{"compound": "HfO2", "space_group": "Pca21", "system": "interstitial O next to interstitial O, charge -1, spin 1/2, about C1 symmetry, nucleus: O with 3 Hf at 2.03 to 2.29 Å, 4.03 Å from the atom with the most spin", "method": "r2SCAN on HSE06 geometries", "remark": "this charge is never the stable one; the electron may be partly the host's own", "CQ(¹⁷O) [MHz]": 1.81, "site spin magnetisation (Voronoi-cell integration) [electrons]": 0.032}
{"compound": "m-ZrO2", "system": "defect pair of an Al-for-Zr substitution and the O vacancy, charge +2, spin 1/2, on the O site with 3 Zr at a mean 2.09 Å, about C1 symmetry, nucleus: O with 1 Al at 1.86 Å and 1 Zr at 2.15 Å, with the most spin", "method": "r2SCAN on HSE06 geometries", "CQ(¹⁷O) [MHz]": -11.4, "site spin magnetisation (Voronoi-cell integration) [electrons]": 0.755}
{"compound": "α-Al2O3", "system": "Ni-for-Al substitution, charge -2, spin 1/2, about C1 symmetry, nucleus: O with 3 Al at 1.78 to 1.86 Å and 1 Ni at 1.98 Å, 1.98 Å from the atom with the most spin", "method": "r2SCAN on HSE06 geometries", "CQ(¹⁷O) [MHz]": 2.01, "site spin magnetisation (Voronoi-cell integration) [electrons]": 0.008}